Calculated properties

Cd₂Si₂AsP₃ in C2 by r²SCAN => largest principal value of the r2SCAN BTE lattice thermal conductivity tensor at 300 K 10.55 W/mK
Li₃VS₄ in P4̄3m by r²SCAN => largest principal value of the r2SCAN BTE lattice thermal conductivity tensor at 300 K 2.53 W/mK